## BaHfO9Si3(11-20) (space group P-6c2, no. 188), half a layer of Si2O4 termination above O
r2SCAN results
E_surf: 1.5 J m-2

## C2NZr3(10-11) (space group P-3m1, no. 164), half a layer of N termination above Zr
r2SCAN results
E_surf: 2.3 J m-2

## K2U3O8(IO3)4 (space group P-1), (010) surface, ending in O over O and K
r2SCAN results
E_surf: 0.3 J m-2

## GaSr2Te5Y(100) (space group Cmc2_1, no. 36), half a layer of GaSr2Te5Y termination above GaSr2Te5Y
r2SCAN+rVV10 results
E_surf: 0.7 J m-2

## Ga2La5Ni(100) (space group Pbam, no. 55), La termination above La and Ga
r2SCAN results
E_surf: 0.8 J m-2

## Mg2N3Ta(110) (space group Cmc2_1, no. 36), N termination above MgTaN
r2SCAN results
E_surf: 2.2 J m-2

## Mg5Zn2(20-1) (space group C2/c, no. 15), MgZn termination above Mg
r2SCAN results
E_surf: 0.8 J m-2

## B3La2Na3O9(010) (space group Amm2, no. 38), LaB termination above O
r2SCAN results
E_surf: 0.9 J m-2

## Ca3N2 (calcium nitride) (space group R-3c, no. 167), (01-12) surface, Ca termination above N
r2SCAN results
E_surf: 0.9 J m-2

## S4SbTl3(001) (space group P-1, no. 2), Tl termination above S
r2SCAN+rVV10 results
E_surf: 0.3 J m-2

## AuCrS2(10-11) (space group R-3m, no. 166), half a layer of Cr termination above S
r2SCAN results
E_surf: 1.0 J m-2

## MgS2O7 (magnesium pyrosulfate) (space group P-1, no. 2), (01-1) surface, O termination above S and O
r2SCAN results
E_surf: 0.3 J m-2

## Cu2HgSnTe4(101) (space group I-42m, no. 121), half a layer of Hg termination above Te
r2SCAN+rVV10 results
E_surf: 0.5 J m-2

## BaTiO3 (BTO) (space group C222_1, no. 20), (110) surface, BaO (out of Ba2Ti2O2) termination above 2 O, BaTi2O (out of Ba2Ti2O2) and 4 O
r2SCAN results
E_surf: 1.0 J m-2

## RhZn13(110) (space group C2/m, no. 12), 2 Zn termination above Zn
r2SCAN results
E_surf: 1.1 J m-2

## AgCe5Sn3(10-10) (space group P6_3/mcm, no. 193), Sn termination above Ce
r2SCAN results
E_surf: 0.9 J m-2

## D023 titanium trialuminide(101), half a layer of Al termination above Al, Al and Ti
r2SCAN results
E_surf: 1.9 J m-2

## Ca2Ge (dicalcium germanide) (space group Pnma, no. 62), (101) surface, CaGe termination above Ca
r2SCAN results
E_surf: 0.9 J m-2

## K2TiF6 (space group P-3m1), (10-10) surface, ending in K over F
r2SCAN results
E_surf: 0.2 J m-2

## AgGaMg2S4(001) (space group I-42m, no. 121), half a layer of Mg termination above 2 S
r2SCAN results
E_surf: 0.9 J m-2

## brannerite-type MnV2O6 (space group C2/m), (010) surface, ending in MnV2O6 over MnV2O6
r2SCAN+U results
E_surf: 0.9 J m-2

## cubic RbCdF3 (space group Pm-3m), (110) surface, ending in half a plane of F over RbCdF
r2SCAN results
E_surf: 0.5 J m-2

## F6MnSr(10-10) (space group R-3m, no. 166), F termination above 2 F and SrMn
r2SCAN+U results
E_surf: 0.3 J m-2

## FLa3N4Si(100) (space group Pnma, no. 62), NF termination above 2 La
r2SCAN results
E_surf: 1.4 J m-2

## Sm2OS2 (space group P21/c), (100) surface, ending in S over Sm
r2SCAN results
E_surf: 0.9 J m-2

## Sn5S6 (space group C2/m), (10-1) surface, ending in Sn5S6 over Sn5S6
r2SCAN+rVV10 results
E_surf: 0.4 J m-2

## LiYCu2P2 (space group P-3m1), (01-11) surface, ending in half a plane of Li over Cu
r2SCAN results
E_surf: 0.9 J m-2

## EuSi2 (europium disilicide) (space group I4_1/amd, no. 141), (001) surface, half a layer of Si termination above half a layer of Si and Eu
r2SCAN results
E_surf: 1.2 J m-2

## Ag3S2SbSe2(100) (space group C2, no. 5), Ag termination above Se
r2SCAN+rVV10 results
E_surf: 0.3 J m-2

## BaO8V3(102) (space group P-1, no. 2), half a layer of O termination above O
r2SCAN+U results
E_surf: 0.3 J m-2

## Sr3Ga2P4 (space group C2/c), (101) surface, ending in Ga over P
r2SCAN results
E_surf: 0.5 J m-2

## BaTa2O6 (space group Pmma), (100) surface, ending in half a plane of BaO over O
r2SCAN results
E_surf: 0.9 J m-2